Calculated properties

| Compound | Symmetry | System | Functional | Surface energy σ [J/m2] |
|---|---|---|---|---|
| hexagonal LaSi2 (lanthanum disilicide) | P6/mmm | (11-20) slab | r²SCAN | 0.72 |